Computed values

Compound; Method; Remark; Valence-band edge of the film above that of the substrate [eV]; Conduction-band edge of the film above that of the substrate [eV]
rhombohedral InSe(0001) with a GdAlO3(110) overlayer; r2SCAN+rVV10 with HSE06 band edges; 4f levels left out; -1.85; 3.86
P21/c La2Si2O7(011) on Pm-3m SrTiO3(110); r2SCAN+rVV10 with HSE06 band edges; -; 0.157; 3.77
cubic CdS(110) with an AlInN2(100) [wurtzite (11-20)] overlayer; r2SCAN+rVV10 with HSE06 band edges; -; -0.420; -0.0155
SrMg2Bi2(0001) with a CuBr(100) overlayer; r2SCAN+rVV10 with HSE06 band edges; -; -1.39; 0.232